DFT results

At the transition-state theory on rev-vdW-DF2//r2SCAN+rVV10 level, the reaction [C2H6N]* + Ru(EtCp)2 → EtCp* + [C2H6N]Ru(EtCp) (Ru(EtCp)2 = bis(ethylcyclopentadienyl)ruthenium) at a full inhibitor layer of bis(dimethylamino)dimethylsilane (bound by SiMe2(NMe2)2 → SiC4H12N* + C2H6N*; 1.3 per nm²) on bare W(110) (1.48 nm² cell, gas at 10 Pa) (remark: not checked against measurements; from a constrained structure, not a true saddle; the final products' energy is unknown; with estimated vibrations) shows a base-10 logarithm of the per-site net rate in s⁻¹ at 150 °C, assuming no competing reactions of -48.8, a base-10 logarithm of the per-site net rate in s⁻¹ at 250 °C, assuming no competing reactions of -39.9 and a base-10 logarithm of the per-site net rate in s⁻¹ at 350 °C, assuming no competing reactions of -33.7.

At the transition-state theory on HSE06-D3(BJ)//r2SCAN+rVV10 level, the reaction O-[C4H12NSi]* + Hf(NMe2)4 → O-Hf(NMe2)3* + [C4H12NSi]NMe2 (Hf(NMe2)4 = tetrakis(dimethylamido)hafnium) at a full inhibitor layer of bis(dimethylamino)dimethylsilane (bound by SiMe2(NMe2)2 + H* → SiC4H12N* + C2H7N; 2.1 per nm²), less one molecule per cell, on amorphous SiO2 with 4.1 OH/nm² (1.45 nm² cell, gas at 10 Pa) (remark: not checked against measurements; one patch of a glass that a learned potential made; the reference layer relaxed to a lower form; the slab has a lower form; with estimated vibrations) shows a base-10 logarithm of the per-site net rate in s⁻¹ at 150 °C, assuming no competing reactions of -16.8, a base-10 logarithm of the per-site net rate in s⁻¹ at 250 °C, assuming no competing reactions of -14.6 and a base-10 logarithm of the per-site net rate in s⁻¹ at 350 °C, assuming no competing reactions of -13.1.

According to transition-state theory on r2SCAN+rVV10, the reaction [C5HF6O2]* + MoCl5 → Cl* + [C5HF6O2]MoCl4* at a full inhibitor layer of hexafluoroacetylacetone (enol) (bound by Hhfac → C5HO2F6* + ½ H2; 2.8 per nm²) on clean TiN(100) (1.78 nm² cell, gas at 10 Pa) (remark: not checked against measurements; from a constrained structure, not a true saddle; the adsorbed precursor is ionized, so this holds only at about one per cell; the final products' energy is unknown; with estimated vibrations) has a base-10 logarithm of the per-site net rate in s⁻¹ at 250 °C, assuming no competing reactions of -25.5, a base-10 logarithm of the per-site net rate in s⁻¹ at 400 °C, assuming no competing reactions of -20.3 and a base-10 logarithm of the per-site net rate in s⁻¹ at 550 °C, assuming no competing reactions of -17.0.

At the transition-state theory on r2SCAN+rVV10 level, the reaction Hf(OtBu)4 → Hf(OtBu)3* + OtBu* (Hf(OtBu)4 = tetrakis(tert-butoxo)hafnium) at a full inhibitor layer of ethanol (bound by EtOH → C2H5O* + ½ H2; 5.7 per nm²) on bare Ru(0001) surface (1.57 nm² cell, gas at 10 Pa) (remark: not checked against measurements; from a constrained structure, not a true saddle; the final products' energy is unknown; the inhibitors move aside, over an unknown barrier; with estimated vibrations) shows a base-10 logarithm of the per-site net rate in s⁻¹ at 150 °C, assuming no competing reactions of -36.7, a base-10 logarithm of the per-site net rate in s⁻¹ at 250 °C, assuming no competing reactions of -30.7 and a base-10 logarithm of the per-site net rate in s⁻¹ at 350 °C, assuming no competing reactions of -26.6.

According to transition-state theory on r2SCAN+rVV10, the reaction F* + aniline → NHPh* + HF on a-Al2O3 (F coverage: 7.2 nm⁻²) (1.11 nm² cell, gas at 10 Pa) (remark: this method missed its lab check on sticking probabilities; includes a rearrangement of the surface; one patch of a glass that a learned potential made; the slab has a lower form) has a base-10 logarithm of the per-site net rate in s⁻¹ at 150 °C, assuming no competing reactions of -14.2, a base-10 logarithm of the per-site net rate in s⁻¹ at 250 °C, assuming no competing reactions of -8.5, a base-10 logarithm of the per-site net rate in s⁻¹ at 350 °C, assuming no competing reactions of -4.8 and a base-10 logarithm of the per-site net rate in s⁻¹ at 450 °C, assuming no competing reactions of -3.2.

According to transition-state theory on rev-vdW-DF2//r2SCAN+rVV10, the reaction O-H* + Ru(tmm)(CO)3 → O-Ru(CO)3(tmm·H)* (Ru(tmm)(CO)3 = tricarbonyl(trimethylenemethane)ruthenium) at a full inhibitor layer of butylphosphonic acid (bound by BuPO3H2 + OH* → PC4H10O3* + H2O; 3.3 per nm²) on amorphous HfO2 with 6.7 OH per nm² (1.19 nm² cell, gas at 10 Pa) (remark: not checked against measurements; a higher saddle may lie on the way; from a constrained structure, not a true saddle; one patch of a glass that a learned potential made; the product can fall back, so it assumes a further step that takes 1 s; with estimated vibrations) has a base-10 logarithm of the per-site net rate in s⁻¹ at 150 °C, assuming no competing reactions of -28.9, a base-10 logarithm of the per-site net rate in s⁻¹ at 250 °C, assuming no competing reactions of -24.0 and a base-10 logarithm of the per-site net rate in s⁻¹ at 350 °C, assuming no competing reactions of -22.2.

According to transition-state theory on optB88-vdW//r2SCAN+rVV10, the reaction Mo(CO)6 → Mo(CO)5* + CO at a full inhibitor layer of CF3COOH (bound by CF3COOH + NH2* → C2O2F3* + NH3; 3.4 per nm²) on a-Si3N4 surface bearing 4.3 NH2 groups and 4.3 NH groups per nm² (1.16 nm² cell, gas at 10 Pa) (remark: not checked against measurements; from a constrained structure, not a true saddle; its edge-sharing tetrahedra may be unusually reactive; one patch of a glass that a learned potential made; the slab has a lower form; with estimated vibrations) has a base-10 logarithm of the per-site net rate in s⁻¹ at 150 °C, assuming no competing reactions of -14.3, a base-10 logarithm of the per-site net rate in s⁻¹ at 250 °C, assuming no competing reactions of -11.6 and a base-10 logarithm of the per-site net rate in s⁻¹ at 350 °C, assuming no competing reactions of -9.8.

At the transition-state theory on r2SCAN+rVV10 level, the reaction [C4H7O]* + MoCl5 → Cl* + [C4H7O]MoCl4* at a full inhibitor layer of butanal (bound by butanal → C4H7O* + ½ H2; 5.9 per nm²) on bare Mo(110) surface (1.54 nm² cell, gas at 10 Pa) (remark: not checked against measurements; each molecule is taken to wait as the bound ion; no saddle was found; the adsorbed precursor is ionized, so this holds only at about one per cell; the product can fall back, so it assumes a further step that takes 1 s; the products lie above the transition state; with estimated vibrations) shows a base-10 logarithm of the per-site net rate in s⁻¹ at 250 °C, assuming no competing reactions of -15.8, a base-10 logarithm of the per-site net rate in s⁻¹ at 400 °C, assuming no competing reactions of -13.8 and a base-10 logarithm of the per-site net rate in s⁻¹ at 550 °C, assuming no competing reactions of -13.8.